Simulation summary

Formula & Functional & Ni²⁺ ³T_2 absorption band energy [eV] & Ni²⁺ ³A_2 → ³T_1(F) transition energy [eV] & Energy of the ³T_1(³P) absorption band of Ni²⁺ [eV] \\
\hline
brannerite-type MgV2O6 & NEVPT2 & 0.95 & 1.64 & 3.28 \\